DFT results

r2SCAN+rVV10 gives Fm-3m Fe3Al(110) on I-42d MgGeAs2(110) a d_min (film–substrate) of 2.34 angstrom and an interface dipole potential step ΔV of 0.49 eV.
r2SCAN with hybrid band edges predicts that amorphous Ta2O5 on Si3Ge (remark: a learned potential made the glass; this method failed its lab check) has a conduction-band offset ΔE_c (Ta2O5 minus Si3Ge) of 0.82 eV and a valence-band offset ΔE_v (barrier for holes from Si3Ge into Ta2O5) of 3.944 eV.
DFT (r2SCAN) predicts that a-SiO2/largely crystalline HfO2 with a dipole layer of mixed oxide, 75% Dy plus 25% Y (remark: a learned potential made the glass) has a shift in threshold voltage of -0.321 V, an additional thickness of 2.531 angstrom and a per-cation energy referenced to the corresponding crystalline oxide of -0.044 eV.
dielectric-dependent PBE0 gives a-Be0.7Y0.3O1.15 deposited on single-layer MoS2 (remark: a learned potential made the glass; this method failed its lab check) a calculated band gap of the dielectric of 6.943 eV.
r2SCAN+rVV10 predicts that the Re(0001)/BaO-ended BaZrO3(001) interface (remark: the interface didn't stay intact; this method failed a lab check: a work of adhesion's change between two substrates) has an ideal work of separation of 0.93 J/m2, a work of adhesion (capped at twice the metal surface energy) of 0.93 J/m2 and a contact angle of 135 °.
r2SCAN+rVV10 gives a RuAl(110) (Pm-3m)/AlSb(110) (F-43m) junction a d_min (film–substrate) of 2.41 angstrom and an interface dipole potential step ΔV of 0.37 eV.
r2SCAN+rVV10 with HSE06 band edges predicts that TlInTe2(110) (I4/mcm)/Ba2OTe(001) (P4/nmm) has a valence band discontinuity ΔE_v (positive if higher in TlInTe2) of 0.37 eV and a conduction band discontinuity ΔE_c (positive if higher in TlInTe2) of -1.13 eV.
r2SCAN+rVV10 with HSE06 band edges predicts that an IrO2(100) (P42/mnm)/ZnS(110) (F-43m) stack (remark: this method failed a lab check: a barrier's change between two metals on one substrate) has a Schottky barrier Φ_n of 1.96 eV and a Schottky barrier Φ_p of 1.44 eV.
r2SCAN+rVV10 gives a Nb3Si(100) (P42/n)/AlGaN2(100) (Pmc21) [wurtzite (11-20)] junction a d_min (film–substrate) of 1.99 angstrom and an interface dipole potential step ΔV of -0.94 eV.
r2SCAN+rVV10 with HSE06 band edges gives AlInP2(112) (P-4m2) [zincblende (110)]/AlInAs2(112) (P-4m2) [zincblende (110)], coincidence cell 2 (remark: not checked against measurements) a valence band discontinuity ΔE_v (positive if higher in AlInP2) of -0.57 eV and a conduction band discontinuity ΔE_c (positive if higher in AlInP2) of 0.22 eV.
r2SCAN+rVV10 with HSE06 band edges predicts that an Ir(110) (Fm-3m)/Cu2S(102) (P43212) stack (remark: this method failed a lab check: a barrier's change between two metals on one substrate) has a Schottky barrier Φ_n of 0.60 eV and a Schottky barrier Φ_p of 0.71 eV.
r2SCAN with HSE06 band edges predicts that Sc3CoC4 on GaN(000-1) (remark: this method failed its lab check) has a Schottky barrier Φ_n of 0.49 eV and a Schottky barrier Φ_p of 2.66 eV.